Formula & System & Method & Remark & Harmonic frequency ω [cm^-1] \\
\hline
(101) surface of α-cristobalite SiO₂ with 4.9 Q³ silanols/nm² & band of the Si-Cl stretch of Cl bonded to Si (one mode per cell) at the reacting site after the step O-SiMe3* + SiH2Cl2 → O-SiH2Cl* + SiMe3Cl (earlier: SiMe3(NMe2) binds at O-H and loses NMe2 as HNMe2), 1.6 nm² supercell & rev-vdW-DF2 & such values missed their lab check in r2SCAN+rVV10; the product may have lower forms & 504 \\